Calculated properties

Task: estimate the DFT (r2SCAN) result for the (001) surface plane of rock-salt YAs (d_slab = 5.8 Å).
Answer: conduction band minimum below the vacuum level 3.92 eV

Task: estimate the r²SCAN+rVV10 result for a sheet of WMoS2Te2 (Cm) (2 layers).
Answer: conduction band minimum below the vacuum level 4.10 eV

Q: What does DFT-PBE give for the (11-20) surface of CuPt-ordered In2SbAs (R3m) (9.1 Å film)?
A: The conduction band minimum below the vacuum level is 4.06 eV.

As measured, ZrO2 (phase not stated) has an electron affinity of 2.5 eV.
Task: estimate the DFT (r2SCAN) result for the (010) surface plane of baddeleyite (ZrO2) (d_slab = 5.2 Å).
Answer: conduction band minimum below the vacuum level 1.31 eV

When Al2O3 (phase not stated) is measured, the electron affinity is 1.92 eV.
Task: estimate the rSCAN result for the (001) surface plane of theta-Al2O3 (d_slab = 10.9 Å).
Answer: conduction band minimum below the vacuum level 3.53 eV

Q: What does optB88-vdW give for a sheet of AlB3P4 (C2/m) (2 layers)?
A: The conduction band minimum below the vacuum level is 5.20 eV.

Q: What does MS2 give for the (010) surface plane of MgCd2ZnTe4 (Cm) (d_slab = 11.5 Å)?
A: The conduction band minimum below the vacuum level is 3.69 eV.

Task: estimate the PBE0@PBE result for the (11-20) surface of CsLaNF (R3m) (7.7 Å film).
Answer: conduction band minimum below the vacuum level 0.77 eV

Task: estimate the PBE0 result for the (110) surface plane of rutile MgF2 (P42/mnm) (d_slab = 16.4 Å).
Answer: conduction band minimum below the vacuum level 1.91 eV

Q: What does DFT-PBEsol give for the (100) surface of ZrTiO4 (C2/m) (6.1 Å film)?
A: The conduction band minimum below the vacuum level is 3.98 eV.

Q: What does PBEsol+D3 give for a nanosheet of Sb6SSe4Te4 (remark: doubtful)?
A: The conduction band minimum below the vacuum level is 4.64 eV.

Task: estimate the DFT-PBE result for the (001) surface plane of MgGeO3 (C2/m) (d_slab = 11.5 Å).
Answer: conduction band minimum below the vacuum level 4.89 eV

Task: estimate the HSE06@PBE result for the (001) surface plane of SiGe (C2/c) (hydrogen-terminated film, 13.9 Å thick).
Answer: conduction band minimum below the vacuum level 3.47 eV

Task: estimate the PBE+D3(BJ) result for the (11-20) surface plane of Zn2SeTe (P3m1) (d_slab = 8.4 Å).
Answer: conduction band minimum below the vacuum level 3.69 eV

Q: What does DFT-PBE give for the (010) surface plane of YF3 (Pnma) (d_slab = 10.4 Å)?
A: The conduction band minimum below the vacuum level is 1.96 eV.

Q: What does DFT (LDA) give for the (001) surface plane of scheelite HfGeO4 (d_slab = 7.8 Å)?
A: The conduction band minimum below the vacuum level is 4.14 eV.

Experimentally, AlN (P63mc) has an electron affinity of 1.9 eV.
Task: estimate the DFT (LDA) result for the (10-10) surface plane of AlN (d_slab = 5.4 Å).
Answer: conduction band minimum below the vacuum level 3.27 eV

Q: What does DFT (r2SCAN) give for the (010) surface plane of LaSbO4 (Pbcn) (d_slab = 6.5 Å)?
A: The conduction band minimum below the vacuum level is 2.11 eV.

In experiments on InN (P63mc), the electron affinity is 5.8 eV (approximate).
Q: What does PW91 give for the (11-20) surface of wurtzite InN (P63mc) (5.4 Å film)?
A: The conduction band minimum below the vacuum level is 4.89 eV.

Q: What does DFT-PBE give for the (100) surface plane of HfTiO4 (I-4m2) (d_slab = 7.8 Å)?
A: The conduction band minimum below the vacuum level is 3.89 eV.

Task: estimate the optB88-vdW result for the (11-20) surface plane of InBP2 (R3m) (d_slab = 3.6 Å).
Answer: conduction band minimum below the vacuum level 4.29 eV

Task: estimate the DFT-PBE result for a nanosheet of WSe2.
Answer: conduction band minimum below the vacuum level 3.39 eV

Task: estimate the PBE+D3 result for the (11-20) surface plane of LaAgO2 (R-3m) (d_slab = 3.8 Å).
Answer: conduction band minimum below the vacuum level 1.83 eV

Task: estimate the DFT (LDA) result for a nanosheet of Ge2PBr.
Answer: conduction band minimum below the vacuum level 4.66 eV

Q: What does r²SCAN+D4 give for the (10-10) surface plane of MgCd2Zn3O6 (P31m) (d_slab = 5.1 Å)?
A: The conduction band minimum below the vacuum level is 4.04 eV.

Q: What does DFT (r2SCAN) give for the (100) surface plane of InGa2PAs2 (Imm2) (d_slab = 4.1 Å)?
A: The conduction band minimum below the vacuum level is 3.54 eV.

Task: estimate the r²SCAN+D3(BJ) result for a (101)-oriented slab of Bi2O2Te (~8 Å thick, indexed on the ordered crystal's axes, outermost Bi replaced by La).
Answer: conduction band minimum below the vacuum level 0.84 eV

Experimentally, PbSe (Fm-3m) has an electron affinity of 4.2 eV.
Task: estimate the WC result for the (001) surface plane of rock-salt PbSe (Fm-3m) (d_slab = 9.3 Å).
Answer: conduction band minimum below the vacuum level 3.79 eV

Q: What does DFT-PBEsol give for the (100) surface plane of Ge2Si5C (I-4) (d_slab = 13.2 Å)?
A: The conduction band minimum below the vacuum level is 4.49 eV.

Q: What does HSE06@PBE give for a nanosheet of claudetite (As2O3) (P21/c) (thickness 1 layer)?
A: The conduction band minimum below the vacuum level is 1.47 eV.

Experiment gives SnSe2 (P-3m1) an electron affinity of 5.18 eV (n-type).
Q: What does RPBE+D3 give for a nanosheet of 1T-SnSe2 (5-layer-thick film)?
A: The conduction band minimum below the vacuum level is 5.35 eV.

Q: What does DFT-PBE give for the (11-20) surface plane of Li2IrReO6 (R-3) (d_slab = 5.1 Å)?
A: The conduction band minimum below the vacuum level is 4.58 eV.